compound; symmetry; theory; result
Ba3BAsS7; Pnma, orthorhombic; r2SCAN+rVV10; "mean Bader basin volume (Ba) 26.6 Å³; mean Bader basin volume (B) 4.7 Å³; mean Bader basin volume (As) 13.6 Å³; mean Bader basin volume (S) 30.6 Å³"
PdNiMg2; P4/mmm, tetragonal; DFT-r2SCAN; "mean Bader basin volume (Mg) 5.5 Å³; mean Bader basin volume (Ni) 21.7 Å³; mean Bader basin volume (Pd) 26.4 Å³"
Cs2TlVOF5; I4mm; r2SCAN+U; "mean Bader basin volume (Cs) 34.3 Å³; mean Bader basin volume (Tl) 26.6 Å³; mean Bader basin volume (V) 6.9 Å³; mean Bader basin volume (O) 16.3 Å³; mean Bader basin volume (F) 15.0 Å³"
In3Ni2Ba; Cmcm, orthorhombic; DFT-r2SCAN; "mean Bader basin volume (Ba) 28.1 Å³; mean Bader basin volume (Ni) 16.7 Å³; mean Bader basin volume (In) 23.5 Å³"
CrInSe3; P21/m, monoclinic; r2SCAN+rVV10; "mean Bader basin volume (In) 17.9 Å³; mean Bader basin volume (Cr) 10.9 Å³; mean Bader basin volume (Se) 29.0 Å³"
Rh4Mg3Ge; I4/mmm, tetragonal; DFT-r2SCAN; "mean Bader basin volume (Mg) 5.0 Å³; mean Bader basin volume (Rh) 21.4 Å³; mean Bader basin volume (Ge) 13.6 Å³"
Np2Tl3RbSe6; C2/m, monoclinic; r2SCAN+rVV10; "mean Bader basin volume (Rb) 27.0 Å³; mean Bader basin volume (Tl) 32.6 Å³; mean Bader basin volume (Np) 21.0 Å³; mean Bader basin volume (Se) 34.4 Å³"
AlEr2Si2; Immm, orthorhombic; DFT-r2SCAN; "mean Bader basin volume (Er) 16.6 Å³; mean Bader basin volume (Al) 14.3 Å³; mean Bader basin volume (Si) 25.4 Å³"
Ru4TaZr3; R-3m, rhombohedral; DFT-r2SCAN; "mean Bader basin volume (Zr) 12.8 Å³; mean Bader basin volume (Ta) 14.6 Å³; mean Bader basin volume (Ru) 20.5 Å³"
Sr2Ag7In; P-4m2; DFT-r2SCAN; "mean Bader basin volume (Sr) 20.5 Å³; mean Bader basin volume (Ag) 24.5 Å³; mean Bader basin volume (In) 24.4 Å³"
Al20V2Gd; Fd-3m, cubic; DFT-r2SCAN; "mean Bader basin volume (Gd) 17.8 Å³; mean Bader basin volume (V) 15.0 Å³; mean Bader basin volume (Al) 16.3 Å³"
MnSbO2At; P21/m, monoclinic; r2SCAN+rVV10; "mean Bader basin volume (Mn) 12.7 Å³; mean Bader basin volume (Sb) 19.9 Å³; mean Bader basin volume (O) 14.2 Å³; mean Bader basin volume (At) 47.3 Å³"
TaAgS3; P21/m, monoclinic; r2SCAN+rVV10; "mean Bader basin volume (Ag) 19.9 Å³; mean Bader basin volume (Ta) 11.9 Å³; mean Bader basin volume (S) 21.7 Å³"
Al8Ir2Cr; Immm, orthorhombic; DFT-r2SCAN; "mean Bader basin volume (Cr) 17.9 Å³; mean Bader basin volume (Ir) 37.5 Å³; mean Bader basin volume (Al) 8.7 Å³"
HfZrFeSi2; C2/m; DFT-r2SCAN; "mean Bader basin volume (Hf) 14.0 Å³; mean Bader basin volume (Zr) 15.3 Å³; mean Bader basin volume (Fe) 13.7 Å³; mean Bader basin volume (Si) 18.4 Å³"
Pd4MnTe; C2/m, monoclinic; DFT-r2SCAN; "mean Bader basin volume (Mn) 11.4 Å³; mean Bader basin volume (Pd) 16.6 Å³; mean Bader basin volume (Te) 19.0 Å³"